Simulation summary

Crystal; Space group; System; Theory; Result
N2TaY; Pnma; (011) surface plane; r²SCAN; work function 2.42 eV
CaO7V5; Cmcm; -; HSE06; atomic volume 10.3 Å³/atom